DFT results

Formula & Symmetry & Functional & Enthalpy of formation [eV per atom] \\
\hline
CaMnSb2 & Pnma & r²SCAN+rVV10 & -0.70 \\